## Pd<sub>2</sub>PtY<sub>3</sub>Mg<sub>3</sub> (space group P-62m, No. 189)
WC results
remark: doubtful: it includes the strain energy of another functional's geometry
formation energy per atom: -0.76 eV per atom

## weberite-type TaY<sub>3</sub>O<sub>7</sub> (space group C222<sub>1</sub>, No. 20)
DFT-LDA results
remark: doubtful: it includes the strain energy of another functional's geometry
formation energy per atom: -3.98 eV per atom

## SnSr<sub>3</sub>Ge<sub>2</sub>F<sub>18</sub> (space group R32, No. 155)
GGA-PBEsol results
formation energy per atom: -3.08 eV per atom

## GaZnTi (space group P-6m2, No. 187)
PET-OMat-S (machine-learned potential) results
formation energy per atom: -0.33 eV per atom

## Al<sub>2</sub>La<sub>3</sub>Ge<sub>4</sub> (space group C2/m, No. 12)
PET-OMAD-S (machine-learned potential) results
formation energy per atom: -0.68 eV per atom

## CoIrGe<sub>4</sub> (space group P4/mmm, No. 123)
r2SCAN+rVV10 results
formation energy per atom: -0.11 eV per atom

## ordered Hf<sub>0.5</sub>Zr<sub>0.5</sub>TiAs (space group Cmcm, No. 63)
HSE results
formation energy per atom: -1.08 eV per atom

## IrCo<sub>3</sub>Cr<sub>4</sub>C<sub>2</sub> (space group Cm, No. 8)
r²SCAN results
remark: doubtful: it includes the strain energy of another functional's geometry
formation energy per atom: 0.19 eV per atom

## VTi<sub>3</sub>C<sub>2</sub>Sb<sub>2</sub> (space group P3m1, No. 156)
DFT-LDA results
remark: doubtful: it includes the strain energy of another functional's geometry
formation energy per atom: -0.68 eV per atom

## GaCo<sub>4</sub>Y<sub>4</sub> (space group C2/m, No. 12)
HSE results
remark: doubtful: it includes the strain energy of another functional's geometry
formation energy per atom: 0.02 eV per atom

## Y3MnAl3Si2 (space group P-62m)
TM results
remark: not the ground state; doubtful: it includes the strain energy of another functional's geometry
formation energy per atom: -0.67 eV per atom

## HgCd<sub>2</sub>O<sub>3</sub> (space group Imm2, No. 44)
GGA-PBEsol results
formation energy per atom: -0.75 eV per atom

## Ir<sub>2</sub>NpSi<sub>2</sub> (space group P4/nmm, No. 129)
DFT-LDA results
remark: not the ground state; doubtful: it includes the strain energy of another functional's geometry
formation energy per atom: -0.60 eV per atom

## ordered CsKTe<sub>0.75</sub>Se<sub>0.25</sub> (space group I4mm, No. 107)
PET-OMat-S (machine-learned potential) results
formation energy per atom: -1.05 eV per atom

## MoTaS<sub>3</sub>Te (space group P2/m, No. 10)
rVV10 results
formation energy per atom: -0.82 eV per atom

## In<sub>2</sub>ZnSe<sub>4</sub> (space group P3m1, No. 156), 2D slab, number of layers: 1
DFT-LDA results
remark: doubtful: it includes the strain energy of another functional's geometry
formation energy per atom: -0.44 eV per atom

## Zn<sub>2</sub>Rh<sub>5</sub>Ti (space group I4/mmm, No. 139)
GGA-PBEsol results
formation energy per atom: -0.49 eV per atom

## MoTaSi (space group Pnma, No. 62)
r²SCAN results
formation energy per atom: -0.48 eV per atom

## IrY<sub>3</sub> (space group Pnma, No. 62)
r2SCAN+SOC results
remark: doubtful: it includes the strain energy of another functional's geometry
formation energy per atom: -0.62 eV per atom

## NiIr<sub>4</sub>Ru<sub>4</sub> (space group I4/mmm, No. 139)
MACE-MPA-0 (machine-learned potential) results
formation energy per atom: 0.02 eV per atom

## Ti<sub>8</sub>C<sub>2</sub>N (space group C2/m, No. 12)
MACE-MPA-0 (machine-learned potential) results
formation energy per atom: -0.68 eV per atom

## HfZrTaS6 (space group Cm), sheet, 1 layer
HSE06+D3(BJ) results
remark: doubtful: it includes the strain energy of another functional's geometry
formation energy per atom: -1.46 eV per atom

## Ni<sub>2</sub>Hf<sub>2</sub>Mg (space group P4/mbm, No. 127)
vdW-DF-cx results
remark: doubtful: it includes the strain energy of another functional's geometry
formation energy per atom: -0.39 eV per atom

## Mo<sub>3</sub>TaGe<sub>4</sub>Si<sub>4</sub> (space group Pm, No. 6)
vdW-DF-cx results
formation energy per atom: -0.29 eV per atom

## AgC<sub>2</sub>S<sub>2</sub>O<sub>6</sub>F<sub>6</sub> (space group P-1, No. 2), 2D slab, number of layers: 1
r2SCAN+rVV10 results
formation energy per atom: -1.39 eV per atom

## In<sub>2</sub>Ag<sub>2</sub>GeO<sub>6</sub> (space group C2/m, No. 12)
GGA-PBEsol results
formation energy per atom: -1.19 eV per atom

## PtTlAsO<sub>6</sub> (space group P312, No. 149)
SevenNet-l3i5 (machine-learned potential) results
formation energy per atom: -0.83 eV per atom

## NbOBr<sub>2</sub> (space group C2, No. 5), 2D slab, number of layers: 1
MACE-MPA-0+D3(BJ) (machine-learned potential) results
formation energy per atom: -1.72 eV per atom

## NbZrN (space group P4/nmm, No. 129)
GGA-PBEsol results
formation energy per atom: -1.25 eV per atom

## HfGaAlMgO<sub>6</sub> (space group R3, No. 146)
MACE-MPA-0 (machine-learned potential) results
formation energy per atom: -2.91 eV per atom

## Ni<sub>5</sub>Pt<sub>2</sub>Mn<sub>3</sub> (space group Pmmm, No. 47)
DFT-LDA results
remark: doubtful: it includes the strain energy of another functional's geometry
formation energy per atom: 0.10 eV per atom

## NiMnGe (space group Pnma, No. 62)
PET-OMat-S (machine-learned potential) results
formation energy per atom: -0.26 eV per atom